DFT results

- BaSr2NiO4 in C2/c, #15: DFT (r2SCAN) (remark: doubtful) hole mass (harmonic mean over directions) 5.750 m_e
- Mg5ZnO6 in P2/m, #10: HSE06+BSE binding energy of the lowest direct exciton 0.672 eV, refractive index at 589 nm with excitons 1.797
- orthorhombic YInO3, +3% biaxial strain parallel to (001), zero out-of-plane strain: r²SCAN+D3(BJ)-ATM energy relative to the unstrained cell 26.52 meV/atom, mean in-plane stress, positive in tension 10.26 GPa
- ordered Hf0.5Zr1.5Pd in P4mm, #99: DFT (r2SCAN) (remark: without LO-TO splitting) highest zone-center phonon frequency 221 cm⁻¹
- Ca2IrPtN2 in Pmmm, #47: mBEEF density of states within about 0.2 eV of the Fermi level 0.273 states/eV per atom
- Sr2LuBiO6 in C2/m, #12: DFT (r2SCAN) lattice constant a 10.18 Å, lattice constant b 5.908 Å, lattice constant c 5.932 Å, density 7.470 g/cm³, mean distance to the nearest neighbour 2.187 Å, β of the conventional cell 125.3 °
- KBrI2 in P63/mmc, #194: r²SCAN+D3(BJ) (remark: without LO-TO splitting) highest zone-center phonon frequency 190 cm⁻¹
- SnSi2 in I-4m2: hybrid DFT (HSE06) calculated band gap 0.8 eV